Calculated properties

tetragonal Mg2ScPb in P4/mmm, #123 / rVV10 / formation energy per atom -0.22 eV atom⁻¹
Zr2CSb in R-3m / DFT (PBEsol) / formation energy per atom -0.82 eV atom⁻¹
cubic NiIn4 in Pm-3m, #221 / r2SCAN-L / formation energy per atom -0.03 eV atom⁻¹
monoclinic HfTiSe4 in P2/m, #10 / rVV10 / formation energy per atom -1.17 eV atom⁻¹
rhombohedral Zn7S2Se2Te3 in R3m, #160 / PET-OMat-S+D3(BJ) (machine-learned potential) / formation energy per atom -0.55 eV atom⁻¹
monoclinic KAgZn3S4 in Cm, #8 / SevenNet-0 (machine-learned potential) / formation energy per atom -0.72 eV atom⁻¹
trigonal CuAsSe in P-3m1, #164 / optPBE-vdW / formation energy per atom -0.07 eV atom⁻¹
AgHg2AlTe4 in I-42m / r2SCAN+rVV10 / formation energy per atom -0.28 eV atom⁻¹
cubic TiOs2Sn in Fm-3m, #225 / SevenNet-l3i5 (machine-learned potential) / formation energy per atom -0.26 eV atom⁻¹
hexagonal ScHfN2 in P63/mmc, #194 / hybrid DFT (HSE06) (remark: doubtful: it includes the strain energy of another functional's geometry) / formation energy per atom -1.91 eV atom⁻¹
tetragonal HfTiNbC3 in I4mm, #107 / DFT (PBEsol) / formation energy per atom -0.85 eV atom⁻¹
hexagonal Ta3Ti3Ge2Si in P-62m, #189 / PET-OMat-S (machine-learned potential) / formation energy per atom -0.55 eV atom⁻¹
trigonal CaBi2O6 in P-31m, #162 / PBEsol+D3(BJ) / formation energy per atom -1.38 eV atom⁻¹
orthorhombic In4GaSb5 in Imm2, #44 / SCAN+rVV10 (remark: doubtful: it includes the strain energy of another functional's geometry) / formation energy per atom -0.14 eV atom⁻¹
orthorhombic CrRh in Pmma, #51 / DFT (LDA) (remark: doubtful: it includes the strain energy of another functional's geometry) / formation energy per atom -0.08 eV atom⁻¹
tetragonal LaSnN in P4/nmm, #129 / MS2 / formation energy per atom -0.74 eV atom⁻¹
tetragonal Na2AgAsS4 in I-4, #82 / DFT (PBEsol) / formation energy per atom -0.54 eV atom⁻¹
orthorhombic Ba2PtCu in Amm2, #38 / AM05 / formation energy per atom -0.34 eV atom⁻¹
tetragonal NiAl4 in I4/mmm, #139 / DFT (PBEsol) / formation energy per atom -0.27 eV atom⁻¹
rhombohedral Mg2NiZn3 in R-3m, #166 / TM / formation energy per atom -0.22 eV atom⁻¹
orthorhombic Ru3Sn2Si in Cmmm, #65 / optB88-vdW (remark: doubtful: it includes the strain energy of another functional's geometry) / formation energy per atom -0.07 eV atom⁻¹
monoclinic Cu2AlGaCl8 in C2, #5 / SOGGA / formation energy per atom -1.04 eV atom⁻¹
monoclinic SrN3Cl in P21/m, #11 / PBEsol+D3(BJ) / formation energy per atom -1.07 eV atom⁻¹
tetragonal Al4PAs2Sb in P-42m, #111 / PET-OMat-S (machine-learned potential) / formation energy per atom -0.40 eV atom⁻¹
tetragonal Ta3MnRh4 in I4/mmm, #139 / PET-OMat-S (machine-learned potential) / formation energy per atom -0.42 eV atom⁻¹
HgTeSeS in C2/m / r2SCAN+D4 (remark: doubtful: it includes the strain energy of another functional's geometry) / formation energy per atom -0.11 eV atom⁻¹
zircon-type ScVO4 in I41/amd / revTPSS (remark: doubtful: it includes the strain energy of another functional's geometry) / formation energy per atom -2.81 eV atom⁻¹
hexagonal Sc2InN in P63/mmc, #194 / LAK (remark: doubtful: it includes the strain energy of another functional's geometry) / formation energy per atom -1.24 eV atom⁻¹
monoclinic InGaSSe in Cm, #8 / rev-vdW-DF2 / formation energy per atom -0.54 eV atom⁻¹
trigonal Hf2TaW2N5 in P3m1, #156 / DFT (r2SCAN) / formation energy per atom -0.95 eV atom⁻¹
monoclinic Hg3Zn3Se3STe2 in Cm, #8 / DFT (LDA) (remark: doubtful: it includes the strain energy of another functional's geometry) / formation energy per atom -0.35 eV atom⁻¹
trigonal InLaPt2Al2 in P-3m1, #164 / DFT (LDA) / formation energy per atom -0.85 eV atom⁻¹